Simulation summary

- a Si vacancy near the interface of SiO2 on 4H-SiC(1-100), 2.1 Å into the 4H-SiC from interface 2, at a site bonded to 4 C, Fermi level at the VBM of 4H-SiC, against Si: hybrid DFT (HSE06) (remark: one site in one model; not checked against measurements) formation energy (charge -1) 9.50 eV, formation energy (charge -2) 12.15 eV, formation energy (charge -3) 15.33 eV